First-principles data

## Si0.5Ge0.5(100)-(2×1), with one H on each dimer atom, etch step (*Si)2(*SiH)Ge(OH) + H2O(g) + H2O(g) → (*Si)2Ge(OH)2 + *SiH2 + H2O(g) (H2O breaking the Ge-Si dimer bond, with a second H2O as the proton's relay), at the Ge that starts bonded to O at 1.81, Si at 2.40, Si at 2.41 and Si at 2.46 Å, whose 2.46 Å bond breaks, 1.22 nm² cell
transition-state theory on HSE06-D3(BJ)//r²SCAN+rVV10 with a ωB97M-V cluster correction results
remark: r2SCAN+rVV10 missed its lab check on barriers; a lower path may exist; one random arrangement of the alloy; the saddle may be that of another motion
log10 of the rate constant in s⁻¹ for passage from the adsorbed state through the TS at 25 °C: -14.4
log10 of the rate constant in s⁻¹ for passage from the adsorbed state through the TS at 250 °C: -3.0
log10 of the rate constant in s⁻¹ for passage from the adsorbed state through the TS at 600 °C: 3.0

## hydroxylated α-cristobalite SiO2(101) with 4.9 single silanols per nm², etch step (*NH)(*O)2SiF + HF(g) + NH3(g) → (*O)2SiF2···*NH2 + NH3(g) (HF adding across the Si-N back bond, with NH3 as the proton's relay; NH in place of one of the site's O neighbours), 1.63 nm² cell
transition-state theory on r²SCAN+rVV10 results
remark: this method missed its lab check on barriers; a higher saddle may lie on the way; the products lie above the transition state; the saddle covers only a later part of the step
lg(k/s⁻¹) at 25 °C, reactant already adsorbed: 4.4
lg(k/s⁻¹) at 250 °C, reactant already adsorbed: 7.9
lg(k/s⁻¹) at 600 °C, reactant already adsorbed: 9.8

## Ge(100)-(2×1):H with one H per dimer atom, etch step (*Ge)2(*GeH)GeH + H2O(g) + H2O(g) → (*Ge)2GeH(OH) + *GeH2 + H2O(g) (H2O breaking the Ge-Ge dimer bond, with a second H2O as the proton's relay), 1.28 nm² cell
transition-state theory on rev-vdW-DF2//r²SCAN+rVV10 results
remark: r2SCAN+rVV10 missed its lab check on barriers
log10 of the rate constant in s⁻¹ for passage from the adsorbed state through the TS at 25 °C: -7.0
log10 of the rate constant in s⁻¹ for passage from the adsorbed state through the TS at 250 °C: 0.6
log10 of the rate constant in s⁻¹ for passage from the adsorbed state through the TS at 600 °C: 4.6

## beta-Si3N4 (0001) surface bearing 6.0 NH2 and 6.0 NH per nm², etch step (*N)2(*NH)Si(NH2) + HF(g) + MeOH(g) → (*N)2(*NH)SiF + CH3OH(g) + NH3(g) (HF replacing NH2, with MeOH as the proton's relay), 1.50 nm² cell
transition-state theory on ωB97M-V//r²SCAN+rVV10 results
remark: r2SCAN+rVV10 missed its lab check on barriers; other bonds change too
lg(k/s⁻¹) at 25 °C, reactant already adsorbed: -5.6
lg(k/s⁻¹) at 250 °C, reactant already adsorbed: 2.5
lg(k/s⁻¹) at 600 °C, reactant already adsorbed: 6.8

## clean Si(001)-2×1, reaction PH2C(CH3)3(g) → PHC(CH3)3* + H* (dissociative adsorption) at neighbouring atoms of two dimers in one row (bare Si and bare Si), 2.36 nm² cell
transition-state theory on RPBE//r²SCAN+rVV10 results
remark: r2SCAN+rVV10 missed its lab check on barriers; the path was followed in a higher electronic state
common logarithm of the rate constant in s⁻¹ for the adsorbed reactant to cross the barrier at 400 °C: 10.9
common logarithm of the rate constant in s⁻¹ for the adsorbed reactant to cross the barrier at 600 °C: 11.4
common logarithm of the rate constant in s⁻¹ for the adsorbed reactant to cross the barrier at 800 °C: 11.7